Simulation summary

HISS run on MgCd2HgTe4 (R3m) finished: electron effective mass = 0.10 mₑ
r2SCAN run on CuHg2AlTe4 (Pmn21) finished: E_f = -0.30 eV/atom